First-principles data

transition-state theory on ωB97M-V//r²SCAN+rVV10 predicts that the reaction [C5H7O2]* + HfCl4 → Cl* + [C5H7O2]HfCl3* at a full inhibitor layer of acetylacetone (enol) (bound by Hacac + OH* → C5H7O2* + H2O; 3.3 per nm²) on amorphous HfO2 with 6.7 OH per nm² (1.19 nm² cell, gas at 10 Pa) (remark: not checked against measurements; from a constrained structure, not a true saddle; in the adsorbed product the ligand only bridges to the surface; one patch of a glass that a learned potential made; the product can fall back, so it assumes a further step that takes 1 s; the top may be a constrained point on the way into the layer; with estimated vibrations) has a log10 of the net rate per site in s⁻¹, ignoring competing reactions (250 °C) of 4.0 and a log10 of the net rate per site in s⁻¹, ignoring competing reactions (350 °C) of 1.8.
rev-vdW-DF2//r²SCAN+rVV10 gives (1,3-cyclohexadiene)(p-cymene)ruthenium adsorbed on a full inhibitor layer of acetic acid (bound by AcOH → C2H3O2* + ½ H2; 5.6 per nm²), less one molecule per cell, on bare TiN(100) (1.78 nm² cell) (remark: not checked against measurements) a molecular adsorption energy (negative if bound) of -0.87 eV.
transition-state theory on optB88-vdW//r²SCAN+rVV10 gives the reaction HfCl4 → HfCl3* + Cl* at a full inhibitor layer of 1-octanethiol (bound by OctSH → C8H17S* + ½ H2; 6.1 per nm²), less one molecule per cell, on bare (110) face of tungsten (1.48 nm² supercell, gas pressure 10 Pa) (remark: not checked against measurements; from a constrained structure, not a true saddle; the inhibitors move aside, over an unknown barrier; the top may be a constrained point on the way into the layer; with estimated vibrations) a Arrhenius activation energy of the reaction from the adsorbed state (250 °C) of 1.10 eV, a log10 of the rate constant of the reaction from the adsorbed state in s⁻¹ (250 °C) of 1.5, a log10 of the reverse rate constant in s⁻¹ (250 °C) of 5.6 and a log10 of the forward rate per site in s⁻¹, ignoring the reverse reaction (250 °C) of -7.9.
optB88-vdW//r²SCAN+rVV10 predicts that the reaction [C4H9S]* + CoCp2 → C5H5* + [C4H9S]Co(C5H5) (CoCp2 = bis(cyclopentadienyl)cobalt) at a full inhibitor layer of butanethiol (bound by BuSH → C4H9S* + ½ H2; 5.7 per nm²) on bare (0001) face of ruthenium (1.57 nm² periodic slab model) (remark: not checked against measurements; from a constrained structure, not a true saddle) has a transition-state energy (relative to the separated reactants) of 5.47 eV and an activation barrier (from the adsorbed state) of 6.22 eV.
transition-state theory on rev-vdW-DF2//r²SCAN+rVV10 predicts that tetrakis(dimethylamido)molybdenum adsorbed on a full inhibitor layer of bis(dimethylamino)dimethylsilane (bound by SiMe2(NMe2)2 + H* → SiC4H12N* + C2H7N; 2.1 per nm²), less one molecule per cell, on amorphous SiO2 with 4.1 OH per nm² (1.45 nm² cell, gas at 10 Pa) (remark: not checked against measurements; one patch of a glass that a learned potential made; the reference layer relaxed to a lower form; the slab has a lower form; with estimated vibrations) has a log10 of the equilibrium fractional coverage by the intact molecule, ignoring reactions (250 °C) of -9.3.
optB88-vdW//r²SCAN+rVV10 gives bis(1-dimethylamino-2-propoxo)copper adsorbed on bare (111) face of copper (1.48 nm² periodic slab model) (remark: not checked against measurements; a lower, reacted state exists) a molecular adsorption energy (negative if bound) of -2.45 eV.